First-principles data

Formula & Space group & Case & Theory & Result \\
\hline
Nb₃W₅ & Im3̄m & - & GGA-PBEsol & density of states within about 0.4 eV of the Fermi level 0.517 states/eV per atom \\
ZrTi2Sn2Se10 & - & Pb substituting for Sn in a sheet, 1 in 6 & r²SCAN & calculated widest gap near the Fermi level 0.347 eV; calculated gap between filled and empty levels 0.347 eV \\